Task: estimate the B3LYP-D4/C-PCM with 12 explicit outer waters result for [Sr(C3H3O4)(H2O)6]⁺(aq) (dodecahedral, singlet, ligand bound by 2 carboxyl O, protonated at carboxyl O; ligand, in any protonation state: malonate).
Answer: mean bond length from Sr to the ligand's carboxyl O 2.686 Å, mean bond length from Sr to water 2.643 Å, number of hydrogen bonds donated to the outer waters 12 and number of hydrogen bonds accepted from the outer waters 5